DFT results

C$_{4}$H$_{12}$AgNS$_{5}$ (space group Cc) by r2SCAN+rVV10 shifted to the HSE06 gap → E$_{onset}$ (direct absorption, α = 1/μm) 2.84 eV, calculated energy difference ΔE (absorption onset minus band gap) 0.03 eV, E$_{onset}$ (direct absorption, α = 10/μm) 3.42 eV, optical absorption coefficient for vertical transitions at a wavelength of 589 nm 0.00 per μm, maximum theoretical PV efficiency for a 0.5-micrometer-thick absorber (direct absorption only) 6.2 %
Gd$_{7}$Ti$_{8}$O$_{26}$ (space group P1) by r2SCAN+U shifted to the HSE06 gap → long-wavelength limit of the optical refractive index n$_{∞}$ 2.16, optical permittivity ε$_{opt}$ 4.68, index of refraction n for 589 nm light 2.32, birefringence Δn at long wavelengths 0.046, Δn(589 nm) 0.105, E$_{onset}$ (direct absorption, α = 1/μm) 2.13 eV
Fr$_{2}$KAt$_{3}$ (space group P$\bar{3}$m1) by r2SCAN meta-GGA → r²SCAN bandgap excluding SOC 3.42 eV
Cs$_{3}$AgPb$_{2}$Br$_{9}$ (space group P$\bar{3}$m1) by r2SCAN+rVV10 → ε″ (interband, 3 eV) 1.2, ε″ (interband, 5 eV) 2.2
Sr$_{2}$MnMoN$_{4}$ (space group Pmmn) by r2SCAN meta-GGA → DOS effective mass m$_{d}$* of the conduction band 2.1 m₀, effective density of states at the conduction band edge at room temperature 7.9e+19 cm⁻³, CB1–CB2 separation within the CBM spin channel 0.44 eV, effective mass (holes) 1.2 m₀, density of states effective mass of holes 3.2 m₀, hole effective density of states (Nv) at room temperature 1.4e+20 cm⁻³
PbCr$_{4}$S$_{8}$ (space group C2/m) by r2SCAN meta-GGA → shortest Cr–S distance 2.34 Å, shortest Pb–S distance 2.92 Å
TiWP$_{2}$ (space group P$\bar{3}$m1) by r2SCAN meta-GGA → unscreened Drude plasma frequency ħω_p 3.47 eV, smallest eigenvalue of the unscreened plasma frequency tensor 3.07 eV, lowest plasmon frequency 21.77 eV, Q$_{LSP}$ (−ε′/ε″) at 633 nm 0.11, solar-weighted absorptance of an optically thick sample 43 %, daylight transmission at 10 nm thickness 23 %
La6SbP2S3 (space group C2/m), 121Sb Mössbauer spectrum by r2SCAN+rVV10 → Sb Mössbauer shift δ (w.r.t. InSb) 1.08 mm/s, Sb quadrupole interaction eQV_zz 0.61 mm/s, EFG V$_{zz}$ (Sb) 1.39 ×10²¹ V/m², η of the EFG at Sb 0.99
HgNp$_{2}$I$_{6}$ (space group P$\bar{3}$1m) by r2SCAN+rVV10 → occupation n_5d per Hg atom 10, Hg 5d-band center vs. VBM (occupied states) -4.83 eV, occupation n_6d per Np atom 1.9, occupation n_5f per Np atom 4.2, Np 5f-band center vs. VBM (occupied states) -0.77 eV, occupation n_5p per I atom 5.2
ScPdAgAl (space group F$\bar{4}$3m) by r2SCAN meta-GGA → wavelength of the dip in R(λ) 420 nm, reflectance at the local minimum of the reflection spectrum 30 %
WMnCo (space group Imma) by r2SCAN meta-GGA → ε″ (interband, 3 eV) 25, ε″ (interband, 5 eV) 12
ScPd$_{4}$Ga$_{2}$Al (space group R$\bar{3}$m) by r2SCAN meta-GGA → occupation n_3d per Sc atom 1.7, centre of gravity of the occupied Sc 3d states with respect to the Fermi energy -2.94 eV, occupation n_4d per Pd atom 9.3, centre of gravity of the occupied Pd 4d states with respect to the Fermi energy -3.81 eV, occupation n_4s per Ga atom 1.1, centre of gravity of the occupied Ga 4s states with respect to the Fermi energy -7.28 eV